At the r2SCAN ΔSCF on r2SCAN+rVV10 geometries level, an Al atom (in C2H6Al; bonded to 2 C, and to 2 O of the surface) of reacted AlMe3 (split into C2H6Al (on O) and CH3 (on Al)) on amorphous Al2O3 bearing 7.2 OH groups per square nanometer (θ = 0.90 nm⁻²) (remark: its lab check passed, but had no case like this; one small patch, and a learned potential made the glass; the surface is metastable, as it has a lower form; other products may be lower) shows an Al 2p3/2 core-level shift with respect to the substrate line of -0.85 eV, an initial-state contribution to the substrate-referenced aluminum 2p3/2 binding-energy shift of -0.93 eV and a final-state (screening) contribution to the Al 2p3/2 binding energy shift from the substrate line of 0.08 eV.

At the r2SCAN ΔSCF on r2SCAN+rVV10 geometries level, an Al atom (bonded to C and 2 Cl, and to 2 Ru and Al of the surface) of intact adsorbed AlMeCl2 on clean RuAl(110) (θ = 1.00 nm⁻²) (remark: its lab check passed, but had no case like this; at best metastable, as a reacted form is lower) shows an Al 2p3/2 core-level shift with respect to the substrate line of 1.60 eV, an initial-state contribution to the substrate-referenced aluminum 2p3/2 binding-energy shift of 1.07 eV and a final-state (screening) contribution to the Al 2p3/2 binding energy shift from the substrate line of 0.53 eV.

According to HSE06 ΔSCF on r2SCAN+rVV10 geometries, a surface Al atom (bonded to 3 N and 2 F; 1.7 Å below the surface's top heavy atom; one of 3 alike) of AlN(0001) with 0.75 F per top-layer Al atom (remark: its lab check passed, but had no case like this; the slab has an unscreened polarization field; the slab's own field lowers the top's lines by roughly 0.55 eV against the substrate's) has an Al 2p3/2 core-level shift with respect to the substrate line of 1.33 eV.

At the RPBE ΔSCF on r2SCAN+rVV10 geometries level, a surface Al atom (bonded to 6 Ni and 2 Al, and to N of the adsorbate; 0.2 Å above the adsorbate-free surface's top heavy atom) beside intact adsorbed tBuNH2 on clean NiAl(110) (θ = 1.08 nm⁻²) (remark: its lab check passed, but had no case like this) shows an Al 2p3/2 core-level shift with respect to the substrate line of 0.36 eV.